DFT results

With scalar-relativistic MP2, we obtain for a free pair of neutral krypton and tantalum atoms (lowest state found, referenced to the free atoms) (remark: not checked against measurements; lacks spin-orbit coupling, which matters here) an interaction energy (3 Å apart) of 0.153 eV, an interaction energy (3.25 Å apart) of 0.063 eV and an interaction energy (3.5 Å apart) of 0.010 eV.
With scalar-relativistic r²SCAN, we obtain for a free pair of neutral phosphorus and bismuth atoms (in the lowest electronic state located) a highest occupied orbital energy (1.3 Å apart) of -4.34 eV, a highest occupied orbital energy (1.4 Å apart) of -4.70 eV, a highest occupied orbital energy (1.5 Å apart) of -5.07 eV, a highest occupied orbital energy (1.6 Å apart) of -5.41 eV, a highest occupied orbital energy (1.8 Å apart) of -5.97 eV and a highest occupied orbital energy (2 Å apart) of -6.34 eV.
Calculations on the gas-phase ion-pair formation e⁻ + RuCl2 → RuCl⁺ + Cl⁻ + e⁻ with r²SCAN-D4//ωB97X-D3(BJ) (remark: not checked against measurements) yield a thermochemical threshold energy at 0 K of 8.70 eV.
With r²SCAN+rVV10, we obtain for the reaction Si-H* + GeH4 → Si-GeH3* + H2 on H–Si(110) (every top-layer Si singly H-terminated) (supercell area of 1.25 nm²) a H-H distance at the transition state (a bond that the reaction forms) of 0.87 Å, a Ge-Si distance at the transition state (a bond that the reaction forms) of 3.18 Å, a Si-H distance at the transition state (a bond that the reaction breaks) of 1.94 Å, a Ge-H distance at the transition state (a bond that the reaction breaks) of 1.91 Å, a lower bound on the transition state's imaginary frequency of 646 cm-1 and a zero-point correction to the transition-state energy (relative to the separated reactants) of -0.07 eV.
Calculations on the reaction CH3C(CH)NC(CH3)(O)O* → CH3C(CH)NC(CH3)O* + O* on Cu(111) with optB88-vdW//rev-vdW-DF2 (remark: the same calculation in rev-vdW-DF2 missed its lab check) yield an activation barrier from the adsorbed reactant of 0.17 eV.
Calculations on a free pair of neutral molybdenum and silver atoms (lowest state found, referenced to the free atoms) with scalar-relativistic CCSD(T) (remark: not checked against measurements) yield an interaction energy (0.4 Å apart) of 5476.6 eV, an interaction energy (0.5 Å apart) of 2849.1 eV, an interaction energy (0.6 Å apart) of 1634.5 eV, an interaction energy (0.7 Å apart) of 963.1 eV, an interaction energy (0.8 Å apart) of 562.0 eV and an interaction energy (0.9 Å apart) of 334.9 eV.
Calculations on zinc- and zirconium-codoped wurtzite GaN, with 8.33% and 8.33% of cation sites occupied, respectively ((0001) film, -2% epitaxial strain, one Ga40Zn4Zr4N48 SQS supercell, single-domain state) with PBEsol (remark: not checked against measurements) yield a piezoelectric constant e33 of 0.81 C/m², a piezoelectric constant e31 of -0.67 C/m², a piezoelectric constant e15 of -0.40 C/m² and a piezoelectric constant e31,f of a clamped film of -0.93 C/m².
Calculations on BH2OC(CH3)(CHC(CH3)(O))* → BHOC(CH3)(CHC(CH3)(O))* + H* on Ru(10-11) with optB88-vdW//rev-vdW-DF2 (remark: not checked against measurements) yield a reaction energy (each species adsorbed separately) of -0.23 eV.
Calculations on the band of the O-H stretch of hydrogen-bonded OH bonded to two Hf (3 modes per cell) on hydroxylated (-111)-oriented monoclinic HfO2 surface with 2.3 × 10¹⁴ terminal and 2.3 × 10¹⁴ bridging OH per cm² (simulation cell of 1.3 nm²) with r²SCAN+rVV10 (remark: not checked against measurements) yield an infrared intensity (per cell, field normal to the surface) of 120 km/mol.
With r²SCAN ΔSCF, we obtain for an O atom (of a hydroxyl; neighbours In at 2.14 Å (which has 5 O), In at 2.22 Å (6 O); H at 0.974 Å; 0.97 Å from the defect) at interstitial H (charge -1; as a hydroxyl; nearest metals In at 2.6 Å, In at 2.7 Å, In at 3.0 Å, Zn at 3.0 Å and In at 3.2 Å) in amorphous In-Ga-Zn oxide (In:Ga:Zn = 4:2:3) (remark: a learned potential made the glass; metals trap two of the electrons, and in HSE06 such forms are almost never as stable as charge +1; without the cell's charged background, about 0.2 eV higher per unit of positive charge) a core-level O 1s binding-energy shift (relative to its element's mean in the defect-free film) of 1.12 eV.
Calculations on N(CH3)3/Pt(111) (A = 1.29 nm²) with rev-vdW-DF2 yield a work function (0.8 per nm²) of 4.79 eV, a mean Bader charge per adsorbate (0.8 per nm²) of 0.27 e, a work function (1.6 per nm²) of 4.03 eV, a mean Bader charge per adsorbate (1.6 per nm²) of 0.22 e, a work function (2.3 per nm²) of 3.53 eV and a mean Bader charge per adsorbate (2.3 per nm²) of 0.18 e.
With HISS, we obtain for an interstitial O2 molecule in amorphous In-Ga oxide (In:Ga = 1:2) (at a site beside a void where it rests at charge 0 as a triplet O2 molecule, with O bonded to no metal, and O bonded to no metal, Fermi level at the conduction band minimum, against O2 gas) (remark: a learned potential made the glass; not checked against measurements, and a related check on crystals missed; without dispersion; one site in one model) a formation energy (charge 0) of 1.10 eV and a formation energy (charge -1) of 0.13 eV.